Computed values

Crystal	Space group	Case	Method	Remark	Result
beta-Ga2O3	No. 12	defect pair of a substitutional Mg impurity at the Ga site and a Ga vacancy (Mg_Ga–V_Ga), Ga sites with 4 O ligands, mean bond length 1.84 Å, and 6 O ligands, mean bond length 2.00 Å, net spin moment 2 μB when the charge is -2 and 1 μB when it is -3, metastable geometry at charge -3	HSE06	the pair isn't bound at some charges; its two charges lie on unlike sites; from an extrapolated curve; such barriers missed their lab check, and real ones can be far lower	classical activation energy for electron capture at charge -2, from the CC diagram 0.02 eV
hexagonal La2O3	P-3m1	interstitial O, net spin 1 μB at charge -1 and 0 μB at charge -2	DD-r2SCAN	one charge is never the lowest (negative U); the carrier changes its orbital on the way; the host also self-traps holes; from an extrapolated curve; such barriers missed their lab check, and real ones can be far lower	classical h⁺ capture barrier (CCD curve crossing, q_initial = -2) 0.16 eV
Ge	-	defect pair of Al at a substitutional site and N at a substitutional site (Al_Ge–N_Ge), total magnetic moment 1 μB for q = -1 and 0 μB for q = -2	r2SCAN	one charge is never the lowest (negative U); the carrier changes its orbital on the way; from an extrapolated curve; such barriers missed their lab check, and real ones can be far lower	classical h⁺ capture barrier (CCD curve crossing, q_initial = -2) 0.01 eV
diamond cubic Si	Fd-3m	Bi on Si's site next to interstitial Si, net spin 0 μB at charge +1 and 1 μB at charge 0, in a metastable form at charge +1	HSE06	it has rearranged away from the named sites; such barriers missed their lab check, and real ones can be far lower	classical h⁺ capture barrier (CCD curve crossing, q_initial = 0) 1.63 eV; Marcus hole-capture barrier, q = 0 0.51 eV
cubic In2O3	-	substitutional Ag impurity at the In site (Ag_In), In site with 6 O ligands, mean bond length 2.18 Å, net spin moment 1 μB when the charge is +1 and 0 μB when it is 0, metastable geometry at charge 0	HSE06	a lower electronic state was found; the host also self-traps holes; from an extrapolated curve; such barriers missed their lab check, and real ones can be far lower	classical h⁺ capture barrier (CCD curve crossing, q_initial = 0) 0.03 eV
baddeleyite (ZrO2)	-	substitutional Se impurity at the O site (Se_O), O site with 3 Zr ligands, mean bond length 2.09 Å, net spin moment 0 μB when the charge is +4 and 1 μB when it is +3, metastable geometry at charge +4	HSE06	it has rearranged away from the named sites; one charge is never the lowest (negative U); such barriers missed their lab check, and real ones can be far lower	classical activation energy for electron capture at charge +4, from the CC diagram 1.33 eV; Eb (Marcus), electron capture, q = +4 0.25 eV
sinoite (Si2N2O)	-	substitutional F impurity at the O site (F_O), spin magnetic moments of 1 and 0 μB in charge states 0 and -1, respectively, metastable in charge state 0	r2SCAN	one charge is never the lowest (negative U); it has rearranged away from the named sites; one vibration describes it poorly; from an extrapolated curve; such barriers missed their lab check, and real ones can be far lower	classical h⁺ capture barrier (CCD curve crossing, q_initial = -1) 0.10 eV
GaAs	-	defect pair of an As vacancy and an interstitial H atom (V_As–H_i), net moment 0 μB in the 0 state and 1 μB in the -1 state, metastable atomic configuration in the 0 and -1 states	DD-r2SCAN	one charge is never the lowest (negative U); such barriers missed their lab check, and real ones can be far lower	classical activation energy for electron capture at charge 0, from the CC diagram 0.05 eV
rutile SnO2	P42/mnm	vacancy of Sn, net spin 0 μB at charge 0 and 1 μB at charge -1, in a metastable form at charge 0	HSE06	the same atoms are lower as another defect; one vibration describes it poorly; such barriers missed their lab check, and real ones can be far lower	classical activation energy for electron capture at charge 0, from the CC diagram 0.67 eV